Simulation summary

crystal & space group & system & method & remark & formation energy per atom [eV/atom] \\
\hline
Ti$_4$C$_3$Ge MAX phase & - & - & SevenNet-0 (machine-learned potential) & - & -0.92 \\
AgSn$_4$Sb$_5$ & I4/mmm, tetragonal & - & DFT-r2SCAN & - & 0.08 \\
ordered Sn$_{0.25}$Si$_{0.25}$Ge$_{0.5}$ & Imm2, orthorhombic & - & DFT (LDA) & doubtful: it includes the strain energy of another functional's geometry & 0.08 \\
Nb$_2$CuSi$_2$ & Immm, orthorhombic & - & DFT-r2SCAN & - & -0.55 \\
MnCo$_2$Ni$_{12}$ & C2/m, monoclinic & - & BLYP & doubtful: it includes the strain energy of another functional's geometry & 0.02 \\
Cs3RbPd2H8 & P-4 & - & DFT-r2SCAN & - & -0.35 \\
LaHfRh2 & P4/mmm & - & DFT-PBEsol & - & -0.71 \\
Mg$_4$RhNi & P4/mmm, tetragonal & - & TM & doubtful: it includes the strain energy of another functional's geometry & -0.19 \\
Ba$_4$CoNi$_3$Ga$_8$ & Cm, monoclinic & - & DFT-PBEsol & - & -0.42 \\
Sn$_3$TeSe$_8$ & R$\bar{3}$m, rhombohedral & freestanding sheet, 1L & TM & doubtful: it includes the strain energy of another functional's geometry & -0.30 \\
Au$_2$AgIn$_2$ & Pmmn, orthorhombic & - & OFR2 & doubtful: it includes the strain energy of another functional's geometry & -0.18 \\
PtPd$_3$Te$_8$ & C2/m, monoclinic & - & PET-MAD-S 1.6 (machine-learned potential) & doubtful: it includes the strain energy of another functional's geometry & -0.37 \\
Bi$_2$Ge$_2$O$_7$ & C2/m, monoclinic & - & DFT-HSE06 & - & -1.46 \\
ordered AlAs$_{0.375}$P$_{0.125}$Sb$_{0.5}$ & C2, monoclinic & - & SevenNet-0 (machine-learned potential) & - & -0.34 \\
La$_3$Pt$_3$Ge & P$\bar{1}$, triclinic & - & MACE-MPA-0 (machine-learned potential) & - & -1.10 \\
ordered Hg$_{0.75}$Zn$_{0.25}$S & Cm, monoclinic & - & r2SCAN+rVV10 & - & -0.43 \\
RhNi$_4$ & I4/m, tetragonal & - & DFT-PBEsol & - & 0.02 \\
RuCo$_2$Ni & P$\bar{6}$m2, hexagonal & - & SevenNet-l3i5 (machine-learned potential) & - & 0.12 \\
Pd$_8$Si & I4/mmm, tetragonal & - & SOGGA & - & -0.25 \\
V$_2$Pt$_3$Se$_5$Te$_5$ & Cm, monoclinic & freestanding sheet, 1L & r2SCAN+D3(BJ) & - & -0.39 \\
VRu$_2$Zn & Fm$\bar{3}$m, cubic & - & vdW-DF-cx & doubtful: it includes the strain energy of another functional's geometry & -0.18 \\
TiPdNiAu & I$\bar{4}$m2, tetragonal & - & PET-OMat-S (machine-learned potential) & - & -0.46 \\
Ti6Si2C & P-62m & - & DFT-PBEsol & - & -0.71 \\
La$_6$PSb$_5$ & C2/m, monoclinic & - & DFT-PBEsol & - & -1.28 \\